Computed values

Within RPBE//r²SCAN+rVV10, the reaction Si2H6(g) → Si2H5* + H* (dissociative adsorption) at the two atoms of one dimer (bare Ge and bare Ge) on clean Si0.5Ge0.5(001)-(2×1) strained to Si (−2.0%) (periodic surface cell, 2.36 nm²) (remark: r2SCAN+rVV10 missed its lab check on barriers; one random arrangement of the alloy) is found to have an activation barrier (from the adsorbed state) of 0.60 eV, a transition-state energy (relative to the separated reactants) of 0.80 eV, a reverse barrier of 1.54 eV and an overall barrier (largest rise from any state to a later one) of 0.80 eV.
Within PBEsol + Boltzmann transport with a constant mean free path, V3PN (Cmcm) (crystal structure from r2SCAN, cell edges a, c, b in order of increasing length) (remark: the same calculation in r2SCAN missed its lab check) is found to have an ordinary weak-field Hall coefficient at 295 K (negative if electron-like) (field along a) of -0.438 ×10⁻¹⁰ m³/C, an ordinary weak-field Hall coefficient at 295 K (negative if electron-like) (field along b) of -1.03 ×10⁻¹⁰ m³/C, an ordinary weak-field Hall coefficient at 295 K (negative if electron-like) (field along c) of -2.57 ×10⁻¹⁰ m³/C and an ordinary weak-field Hall coefficient at 295 K (negative if electron-like) (averaged over directions) of -1.34 ×10⁻¹⁰ m³/C.
the reaction cyclo[CH2CH2CH2CH2CH]* → cyclo[CH2CH2CH2CHCH]* + H* on Sc/Si-terminated ScSi(010) (axes c < a < b) was studied in RPBE//rev-vdW-DF2 (remark: the program warned about an electronic state), where its activation barrier from the adsorbed reactant equals 0.69 eV.
The reaction CH3* + H* → CH4(g) (recombinative desorption) at the two atoms of one dimer (Ge-CH3 and Ge-H) on otherwise H-covered Ge(001)-2×1 (2.56 nm² cell) was studied in transition-state theory on HSE06-D3(BJ)//r²SCAN+rVV10 with a ωB97M-V cluster correction (remark: r2SCAN+rVV10 missed its lab check on barriers), where its log10 of the rate constant of crossing the barrier in s⁻¹ (300 °C) equals -9.8, its log10 of the rate constant of crossing the barrier in s⁻¹ (400 °C) equals -6.3 and its log10 of the rate constant of crossing the barrier in s⁻¹ (500 °C) equals -3.7.